First-principles data

compound & space group & theory & remark & electrical conductivity per relaxation time σ/τ of the undoped material at 300 K [×10¹⁸ per Ω m s] & electrical conductivity per relaxation time σ/τ of the undoped material at 600 K [×10¹⁸ per Ω m s] & electrical conductivity per relaxation time σ/τ of the undoped material at 900 K [×10¹⁸ per Ω m s] \\
\hline
InSiTe3 & P-31m & r2SCAN + spin-orbit coupling & The undoped crystal's own electrons and holes change the coefficient by 10 μV/K or more up to 10¹⁸ per cm³ at 600 K and up to 10¹⁹ at 900 K, and the second set's often at heavier doping and lower temperature too. Those values, of which some even have their sign reversed, hang on the gap, and on giving electrons and holes the same relaxation time. r2SCAN usually makes a gap too narrow. HSE06 gives these bands a gap of 0.81 eV & 3.8e-05 & 0.027 & 0.34 \\